First-principles data

When tetragonal La2Ag3Al5 (P-4m2) is calculated with DFT-r2SCAN, the Re ε_r at 633 nm wavelength is -6.8 and the imaginary part of the relative permittivity at 633 nm is 28.
When triclinic V2Ni5Pt2 (P-1) is calculated with DFT-r2SCAN, the formation energy is -0.2 eV per atom.
We ran DFT-r2SCAN on hexagonal CuSe and found that its free-carrier plasma frequency is 3.29 eV, its square root of the mean-square Fermi velocity is 5.34 ×10⁵ m/s, its ρλ is 24.6 ×10⁻¹⁶ Ω m², its minimum plasma frequency is 1.49 eV, its plasma frequency along the direction where it is highest is 3.88 eV and its figure of merit ρλ along the optimal transport axis is 17.7 ×10⁻¹⁶ Ω m².
When YPd4Zn3 (R-3m) is calculated with DFT-r2SCAN, the imaginary dielectric function ε_2 (interband only) at 0.5 eV is 60, the imaginary dielectric function ε_2 (interband only) at 0.75 eV is 41, the imaginary dielectric function ε_2 (interband only) at 1 eV is 26, the imaginary dielectric function ε_2 (interband only) at 1.25 eV is 23, the imaginary dielectric function ε_2 (interband only) at 1.5 eV is 18 and the imaginary dielectric function ε_2 (interband only) at 2 eV is 9.8.
We ran r2SCAN+rVV10 on monoclinic CsCeBeS4 (P2_1/m) and found that its formation energy is -1.5 eV per atom.
When tetragonal Ti5Ru4Al (P4/mmm) is calculated with DFT-r2SCAN, the shortest Ti–Ru bond length is 2.62 Å and the shortest Ti–Al bond length is 2.75 Å.
When tetragonal BaCaMn2O5 (P4/mmm) is calculated with r2SCAN+U, the computed band-gap energy is 1.6 eV.
We ran DFT-r2SCAN on tetragonal EuFeOSe (P4/nmm) and found that its imaginary dielectric function ε_2 (interband only) at 3 eV is 1.6 and its imaginary dielectric function ε_2 (interband only) at 5 eV is 7.9.
We ran DFT-r2SCAN on cubic MnNi7 (Fm-3m) and found that its magnetic moment per atom is 1.1 μ_B/atom.
We ran DFT-r2SCAN on tetragonal Ba2ZnGa3Sn4 (P-4m2) and found that its shortest Ga–Sn bond length is 2.71 Å, its shortest Zn–Sn bond length is 2.83 Å and its shortest Ba–Zn bond length is 3.59 Å.
When hexagonal Mn3C (P6_322) is calculated with DFT-r2SCAN, the average Bader charge of Mn is 0.55 e and the average Bader charge of C is -1.64 e.
When rhombohedral YMg2Au4In (R-3m) is calculated with DFT-r2SCAN, the formation energy is -0.6 eV per atom.
We ran DFT-r2SCAN on monoclinic Sc2Mo4Zn3C3 (C2/c) and found that its Sc-site V_zz is 3.74 ×10²¹ V/m², its η of the EFG at Sc is 0.34, its modulus of the scandium nuclear quadrupole coupling e²Qq/h is 19.9 MHz and its highest zero-field quadrupole resonance frequency of the Sc nuclei is 4.21 MHz.
We ran r2SCAN+rVV10 on monoclinic C17H20Br2O (P2_1) and found that its shortest C–H bond length is 1.08 Å, its shortest C–O bond length is 1.21 Å, its closest C–C contact distance is 1.38 Å and its shortest C–Br bond length is 2.01 Å.
We ran DFT-r2SCAN on Mg2NiRuGe2 (Ibam) and found that its Bader volume averaged over Mg sites is 6.4 Å³, its Bader volume averaged over Ni sites is 14.7 Å³, its Bader volume averaged over Ru sites is 19.9 Å³ and its Bader volume averaged over Ge sites is 25.6 Å³.
We ran r2SCAN+rVV10 on monoclinic Cu2HgSnTeSe3 (Cm) and found that its 450 nm reflectance is 29 %, its 550 nm reflectance is 30 %, its 633 nm reflectance is 30 % and its 650 nm reflectance is 30 %.
When rhombohedral Zr2BSe (R-3m) is calculated with DFT-r2SCAN, the lightness in the CIE L*a*b* color space is 68, the a* is 3, the b* value is 0.00 and the C* is 3.
We ran DFT-r2SCAN on Li4PtGaO6 (C2) and found that its DOS at E_F with SOC is 0.44 per eV per atom.
When Sr3Sb2 (P-3m1) is calculated with DFT-HSE06, the computed band-gap energy is 1.0 eV.
We ran DFT-r2SCAN on Ti3NbC2 (R-3m) and found that its average Bader charge of Ti is 1.21 e, its average Bader charge of Nb is 0.61 e and its average Bader charge of C is -2.13 e.
When ErZn3 (Pnma) is calculated with DFT-r2SCAN, the 450 nm reflectance is 55 %, the 550 nm reflectance is 55 %, the 633 nm reflectance is 57 % and the 650 nm reflectance is 58 %.
When monoclinic Sr2Au2Al3 (C2/m) is calculated with DFT-r2SCAN, the shear modulus G is 32.7 GPa, the Young's modulus E is 83.5 GPa, the Poisson's ratio is 0.28, the density is 6.60 g/cm³, the bulk modulus (K) is 61.2 GPa and the universal anisotropy factor A_U is 0.36.
We ran DFT-r2SCAN on orthorhombic LaCu2AsN (Cmcm) and found that its average interband ε₂ between 800 and 2500 nm is 15.
When hexagonal Y4SnC2S (P-6m2) is calculated with DFT-r2SCAN, the T_lum (film thickness 10 nm) is 45 %, the width of the photon-energy range with hyperbolic dispersion is 0.53 eV and the average interband ε₂ between 800 and 2500 nm is 6.9.